Computed values

crystal; symmetry; theory; calculated minimum direct band gap [eV]; ρ [g/cm3]; signed distance to the hull of all other phases (positive above) [meV/atom]
LuTl₂NaF₆; C2/m, no. 12; HSE06; 5.64; 6.85; -8